DFT results

compound & system & theory & remark & bond length d(O-S) [angstrom] & distance from adsorbate O to the bonded surface Zr atom [angstrom] & height h above the top non-H atom of the adsorbate-free slab [angstrom] \\
\hline
ZrO$_2$($\bar{1}$11) (monoclinic, hydroxylated, bridging OH at 4.5 nm⁻²) & O atom (in CH3O3S; bonded to S, and to Zr of the surface; one of 3 alike) of the adsorbed product of the step OH* + MeSO3H → O3SMe* + H2O, coverage 0.75 per nm² & r2SCAN+rVV10 & the product may have lower forms & 1.47 & 2.35 & 0.6 \\